{"formula": "bare Cu(111)", "case": "inhibitor layer of pentanenitrile (bound by BuCN → C5H8N* + ½ H2), 1.48 nm² cell", "xc": "r2SCAN+rVV10", "remark": "this method missed its lab check on layers' densities and losses; this layer may not form", "stepwise reaction energy per added molecule for a coverage increase from 0 to 0.7 molecules/nm² [eV]": -0.04, "stepwise reaction energy per added molecule for a coverage increase from 0.7 to 1.3 molecules/nm² [eV]": -0.05, "stepwise reaction energy per added molecule for a coverage increase from 1.3 to 2 molecules/nm² [eV]": -0.35, "stepwise reaction energy per added molecule for a coverage increase from 2 to 2.7 molecules/nm² [eV]": -0.08, "stepwise reaction energy per added molecule for a coverage increase from 2.7 to 3.4 molecules/nm² [eV]": -0.24, "stepwise reaction energy per added molecule for a coverage increase from 3.4 to 4 molecules/nm² [eV]": 0.37}
{"formula": "bare Si0.5Ge0.5(100), with buckled dimers (p(2×2))", "case": "recoil ejection of Si from the surface, kick along the outward normal to the Si atom, which has 3 Si-Ge bonds to the surface and lies 0.88 Å below the highest atom, 1.22 nm² cell at 0 K", "xc": "r2SCAN meta-GGA", "remark": "not checked against measurements", "E_removal (neutral Si to infinite separation, unrelaxed) [eV]": 5.94}
{"formula": "a-InGaZnO (In:Ga:Zn = 2:3:1)", "case": "In atom (neighbours O at 2.10, 2.12, 2.14, 2.17 and 2.23 Å; nearest metal Ga at 3.15 Å; 2.13 Å from the defect) at an O vacancy (charge +1; the missing O was bonded to 1 In and 2 Ga; nearest metals Ga at 1.7 Å, In at 2.1 Å, Ga at 2.3 Å, Ga at 3.2 Å and Ga at 3.7 Å)", "xc": "LAK on r2SCAN geometries", "remark": "not checked against measurements; a learned potential made the glass; the isotropic part lacks core polarization; this form is never the stable one in HSE06", "isotropic ¹¹⁵In HFCC [MHz]": 285, "¹¹⁵In hyperfine coupling tensor principal component (smallest in magnitude) [MHz]": 261, "¹¹⁵In hyperfine interaction along the principal axis of second-strongest coupling [MHz]": 262, "¹¹⁵In hyperfine coupling tensor principal component (largest in magnitude) [MHz]": 331}
{"formula": "SiBr3–TiSi2(131) adsorption system (Strukturbericht C54 substrate, Si/Ti termination, Miller indices in the a < b < c setting)", "xc": "rev-vdW-DF2", "remark": "some starts fell apart, so it may be short-lived", "net QTAIM charge on the adsorbate [e]": -0.80, "work-function difference between the surface with and without the adsorbate, one adsorbate per 1.11 nm² [eV]": 0.48, "harmonic ν_max of the adsorbate [1/cm]": 398}
{"formula": "aqueous equilibrium [LaF4(H2O)3]⁻ + F⁻ ⇌ [LaF5]²⁻ + 3 H2O", "xc": "ωB97M-V/C-PCM//B3LYP-D4 with no outer waters", "remark": "the same calculation in ωB97M-V/SMD missed its lab check", "log10 of the complex formation constant at 25 °C": 10.8}
{"formula": "bilayer of α-In2Se3-type Ga2Se3 (fourfold side up) on α-In2Se3-type Ga2Se3 (fourfold side down) in AbBcA CaBbC stacking", "case": "sites lettered from the bottom, anions in capitals", "xc": "rev-vdW-DF2 with spin-orbit coupling", "remark": "not checked against measurements", "Ev relative to the top-surface vacuum level (maximum at k = 0.29 × ΓM from Γ) [eV]": -5.032, "proportion of the valence-band-edge state localised in layer 1 from the bottom [%]": 50, "proportion of the valence-band-edge state localised in layer 2 from the bottom [%]": 50, "conduction band minimum at Γ relative to the top vacuum level [eV]": -4.335, "proportion of the conduction-band-edge state localised in layer 1 from the bottom [%]": 50, "proportion of the conduction-band-edge state localised in layer 2 from the bottom [%]": 50}
{"formula": "an N dangling bond (backed by two Si and one Ga) near the interface of Si3N4 on the polar faces of GaN", "case": "1.3 Å into the amorphous Si3N4 from interface 1, the Ga face, (0001), of GaN against Si3N4, total charge 0, reaction: N-H + H′2 → N-H′ + HH′", "xc": "HSE06 hybrid DFT", "remark": "one path at one site in one model; an end point may not be fully relaxed; the path dips below its end; not checked against measurements", "reaction energy (negative = exothermic) [eV]": 0.00}
{"formula": "ZrO2:Ce (Pca2₁, Ce on 6.25% of cation sites)", "case": "(111) film at -3% biaxial strain, one quasi-random Zr30Ce2O64 cell", "xc": "r2SCAN+rVV10", "cell volume divided by the number of cation sites [Å3]": 33.27, "average polar anion displacement relative to the fluorite structure [Å]": 0.287, "average in-plane stress (positive = tensile, negative = compressive) [GPa]": -12.4}
{"formula": "gas-phase abstraction Ru(CH3)Cp(CO)2 + H → Ru(CH2)Cp(CO)2 + H2", "xc": "transition-state theory with Eckart tunneling on ωB97M-V//ωB97X-D3(BJ)", "remark": "not checked against measurements", "base-10 logarithm of the limiting high-pressure rate constant k∞ in cm³ molecule⁻¹ s⁻¹ at 100 °C": -14.0, "base-10 logarithm of the limiting high-pressure rate constant k∞ in cm³ molecule⁻¹ s⁻¹ at 200 °C": -13.4, "base-10 logarithm of the limiting high-pressure rate constant k∞ in cm³ molecule⁻¹ s⁻¹ at 300 °C": -12.9, "base-10 logarithm of the limiting high-pressure rate constant k∞ in cm³ molecule⁻¹ s⁻¹ at 400 °C": -12.5}
{"formula": "gas-phase dissociation SiMe2(NiPr2) → SiMe(NiPr2) + CH3", "xc": "ωB97M-V//ωB97X-D3(BJ)", "remark": "not checked against measurements", "bond dissociation energy D_0 [eV]": 1.96}
{"formula": "aluminum nitride (AlN)", "sg": "P6_3mc", "case": "ordered alloy with Ca substituting for 1 of 8 Al atoms, wurtzite structure, neutral Al7CaN8 cell of symmetry Cm, in tension along [0001], other stresses relaxed", "xc": "r2SCAN meta-GGA", "remark": "the cell distorts with no load, and only one orientation of that was followed", "bond distance r_Al–N (bond with the largest elongation, ε_tensile = 0%) [Å]": 1.946, "bond distance r_Al–N (bond with the largest elongation, ε_tensile = 1%) [Å]": 1.959, "bond distance r_Al–N (bond with the largest elongation, ε_tensile = 2.5%) [Å]": 1.981, "bond distance r_Al–N (bond with the largest elongation, ε_tensile = 5%) [Å]": 2.027, "bond distance r_Al–N (bond with the largest elongation, ε_tensile = 7.5%) [Å]": 2.090, "bond distance r_Al–N (bond with the largest elongation, ε_tensile = 10%) [Å]": 2.177}
{"formula": "MgO", "sg": "Fm-3m", "case": "As on Mg's site, charge +3, no free-carrier scattering, 1e20 defects/cm³", "xc": "HSE06 (partly with r2SCAN force constants) + T-matrix and Boltzmann transport", "remark": "the same calculation in r2SCAN missed its lab check on dopants that give free carriers", "average phonon-defect scattering rate at 2 THz due to the mass difference only [ns⁻¹]": 0.51, "average phonon-defect scattering rate at 3 THz due to the mass difference only [ns⁻¹]": 4.1, "average phonon-defect scattering rate at 4 THz due to the mass difference only [ns⁻¹]": 29, "average phonon-defect scattering rate at 6 THz due to the mass difference only [ns⁻¹]": 160, "average phonon-defect scattering rate at 8 THz due to the mass difference only [ns⁻¹]": 34, "average phonon-defect scattering rate at 12 THz due to the mass difference only [ns⁻¹]": 20}
{"formula": "the gas-phase dissociative electron attachment e⁻ + SiHI → SiH + I⁻", "xc": "r2SCAN-D4//ωB97X-D3(BJ)", "remark": "not checked against measurements", "0 K thermochemical limit for the reaction [eV]": 0.03}
{"formula": "low-density a-InGaZnO4 (ρ = 4.75 g/cm³)", "case": "O atom (bonded to 1 In, 1 Ga and 1 Zn at 1.86 to 2.02 Å), defect-free, quenched sample 7", "xc": "r2SCAN with semicore states", "remark": "such values missed their lab check; a learned potential made the glass", "oxygen-17 quadrupolar coupling C_Q [MHz]": 5.07}
{"formula": "single Li atom on freestanding monolayer 1H-WSe2 with a V_W defect", "xc": "rev-vdW-DF2 on r2SCAN+rVV10 geometries", "remark": "not checked against measurements; a trap on the path costs more to leave; from below, a trap on the path costs more to leave; leaving the opening costs more", "Ea for penetration of the sheet from above, from the landing site [eV]": 0.04, "bottom-to-top penetration barrier (Eb) from the as-landed adsorbed state [eV]": 0.04}
{"formula": "CHNH* → CH* + NH* step on the Si-terminated PtSi(011) surface, indexed with b < a < c", "xc": "harmonic transition-state theory on rev-vdW-DF2", "remark": "this method missed its lab check on barriers", "log10(kf/s⁻¹) at 200 °C": -8.3, "log10(kf/s⁻¹) at 300 °C": -4.6, "log10(kf/s⁻¹) at 400 °C": -1.9}
{"formula": "NbO⁻ + H dissociation channel of electron attachment to an isolated Nb(O)H molecule", "xc": "r2SCAN-D4//ωB97X-D3(BJ)", "remark": "not checked against measurements", "0 K thermochemical limit for the reaction [eV]": 1.80}
{"formula": "amorphous oxide of Ga and Zn in the atomic ratio 1:1", "case": "O atom (neighbours Ga at 1.80 Å (which has 4 O), Ga at 1.86 Å (4 O), Zn at 2.00 Å (4 O); 2.24 Å from the defect) at an O vacancy (charge +1; the missing O was bonded to 1 Ga and 2 Zn; nearest metals Zn at 1.6 Å, Zn at 2.0 Å, Ga at 2.8 Å, Ga at 3.2 Å and Ga at 3.4 Å)", "xc": "HSE06 on r2SCAN geometries", "remark": "a learned potential made the glass; this form is never the stable one in HSE06", "s-channel spin population in the atom's projector augmented-wave sphere [electrons]": 0.006, "p spin population ρp inside the atom's PAW sphere [electrons]": 0.032}
{"formula": "4H-silicon carbide", "case": "H(i), 4H polytype, charge -1, no free-carrier scattering, 1e20 defects/cm³, averaged over directions", "xc": "PBEsol (partly with r2SCAN force constants) + T-matrix and Boltzmann transport", "remark": "the same calculation in r2SCAN missed its lab check on dopants that give free carriers; the defect's scattering is probably a little low", "phonon thermal conductivity at 200 K [W/mK]": 498, "phonon thermal conductivity at 400 K [W/mK]": 190, "phonon thermal conductivity at 600 K [W/mK]": 121}
{"formula": "NiSi2P3", "sg": "Imm2", "case": "r2SCAN structure, axes a < c < b", "xc": "LAK + Boltzmann transport with a constant mean free path", "remark": "the same calculation in r2SCAN missed its lab check; so anisotropic that a polycrystal's value can lie far from the mean", "ordinary Hall effect (OHE) coefficient in a weak a-axis magnetic field at 295 K (negative for electrons) [×10⁻¹⁰ m³/C]": 55.2, "ordinary RH (B ∥ b, B → 0, 295 K) [×10⁻¹⁰ m³/C]": 7.52, "low-field ordinary Hall coefficient RH at 295 K for B ∥ c [×10⁻¹⁰ m³/C]": 7.42, "low-field ordinary Hall constant at 295 K, averaged over field directions (positive if hole-like) [×10⁻¹⁰ m³/C]": 23.4}
{"formula": "O-vacancy defect with SH added, near the a-HfO2/a-In2O3 heterointerface", "case": "0.6 Å into the amorphous In2O3 from interface 1", "xc": "r2SCAN meta-GGA", "remark": "one site in one model; shallow levels aren't counted; the passivant doesn't stay bonded at the defect; includes a wider rearrangement of the stack", "preferred charge state for a Fermi level at the valence band top of amorphous In2O3 [e]": 3, "most stable charge state when EF lies at the CBM of a-In2O3 [e]": 1}
{"formula": "gaseous C3H8", "case": "name: propane", "xc": "ωB97X-D3(BJ)", "ZPE [eV]": 2.832}
{"formula": "the second transition state in the aqueous cleavage of the Ga-N bond of Ga(OH)2(H2O)-NHGa(OH)2(H2O) (a cluster model of GaN) by H2O2 (keeping its O-O bond)", "case": "3 further explicit waters, etchant at 1 mol/L, a path on which the metal first binds the new group; at this point: Ga-N breaks", "xc": "B3LYP-D4/C-PCM", "interatomic distance r(Ga-N) for the bond to the departing group [Å]": 2.990, "imaginary frequency magnitude [1/cm]": 124}
{"formula": "dried a-SiO2 with strained, exposed Si sites and 1.4 free OH/nm²", "case": "(cyclopentadienyl)tris(dimethylamido)hafnium adsorbed, 1.45 nm² cell", "xc": "r2SCAN+rVV10", "remark": "one patch of a glass that a learned potential made; the adsorbed molecule has a nearly broken bond; the slab has a lower form", "adsorption-induced dipole moment per cell, positive if its positive end points away from the surface [e Å]": 1.16, "ΔZPE for adsorption [eV]": 0.25, "harmonic adsorption entropy at 250 °C and 1 bar [J/(mol K)]": -294}